Calculated properties

r²SCAN+rVV10 gives InAsS [Pnma, No. 62] a bulk modulus of 23 GPa.

Boltzmann equation in r²SCAN gives HfGeO4 [I4_1/amd, No. 141] (temperature: 300) a mean lattice thermal conductivity at 300 K by the Boltzmann equation in r2SCAN of 12.94 W/(m K), a lattice thermal conductivity in its worst direction at 300 K by the Boltzmann equation in r2SCAN of 12.24 W/(m K), a ratio of the best direction's lattice thermal conductivity to the worst's at 300 K by the Boltzmann equation in r2SCAN of 1.17, a mean width of the phonons, as a share of their frequency, at 300 K by the Boltzmann equation in r2SCAN of 1.37 % and a share of the lattice thermal conductivity that is tunnelling between modes at 300 K by the Boltzmann equation in r2SCAN of 2.86 %.

Boltzmann equation in r²SCAN, with Al's mass set to 69.7 gives MgAlSiP3 [C222, No. 21] (temperature: 300, mass of: Al, mass: 69.7) a share of the lattice thermal conductivity that is tunnelling between modes at 300 K by the Boltzmann equation in r2SCAN, with one element's mass changed of 0.57 %, a share of the heat-carrying phonons' scattering that is by four-phonon collisions at 300 K by the Boltzmann equation in r2SCAN, with one element's mass changed of 5.7 %, a free path beyond which half of the heat is carried at 300 K by the Boltzmann equation in r2SCAN, with one element's mass changed of 252.8 nm, a lattice thermal conductivity along a at 300 K by the Boltzmann equation in r2SCAN, with one element's mass changed of 20.50 W/(m K), a lattice thermal conductivity along b at 300 K by the Boltzmann equation in r2SCAN, with one element's mass changed of 28.59 W/(m K) and a lattice thermal conductivity along c at 300 K by the Boltzmann equation in r2SCAN, with one element's mass changed of 25.68 W/(m K).

r2SCAN meta-GGA gives LaAsO4 [I4_1/amd, No. 141] (temperature: 300) a lattice thermal conductivity along c at 300 K by the Boltzmann equation in r2SCAN of 11.74 W/(m K).

ensemble Monte Carlo (on r²SCAN's valleys corrected by HSE06) predicts that ZnIn2SeS3 [P2/m] has a mean velocity of electrons over their first 50 nm at 100 kV/cm of 1.70 10⁷ cm/s and a drift velocity of electrons at 100 kV/cm of 0.94 10⁷ cm/s.

G0W0's levels and their symmetry (from r²SCAN, with HSE06's spin-orbit coupling) gives LiAgHg2CdTe4 [P-42m] (start: r²SCAN) a margin of the class by G0W0 of 0.26 eV and an inversion energy by G0W0 (negative if inverted) of 0.26 eV.

r2SCAN meta-GGA gives LiCuAl4 [I4/mmm] a resistivity at 300 K of 8.4 μΩ cm.

HSE06 hybrid DFT predicts that ordered Mg0.5Zn2.5As2 [I4_1cd, No. 110] has a calculated band gap of 1.20 eV.